Simulation summary

[r2SCAN] ordered Al0.5Ga0.5P (space group P-4m2), 1 + 1 superlattice: density ρ = 3.226 g/cm³, mean NN distance = 2.367 Å, unit-cell edge length a = 3.867 Å, c = 5.463 Å, average distance d_avg from Ga to the 4 nearest atoms = 2.367 Å, average distance d_avg from Al to the 4 nearest atoms = 2.367 Å
[PBEsol] CuAu3Mn2 (space group P4/mmm): density ρ = 14.14 g/cm³, mean NN distance = 2.714 Å, unit-cell edge length a = 2.862 Å, c = 10.96 Å, mean distance between the gold site and the 12 closest atoms = 2.772 Å
[PBEsol] Sn2Ge5C (space group R3m): density ρ = 5.925 g/cm³, mean NN distance = 2.342 Å, unit-cell edge length a = 3.514 Å, c = 48.16 Å, mean distance between the carbon site and the 4 closest atoms = 2.147 Å
[r2SCAN+D3(BJ)] Sn3NbS2Se6 (space group P3m1): density ρ = 5.702 g/cm³, mean NN distance = 2.670 Å, unit-cell edge length a = 3.635 Å, c = 25.12 Å, mean distance between the tin site and the 6 closest atoms = 2.689 Å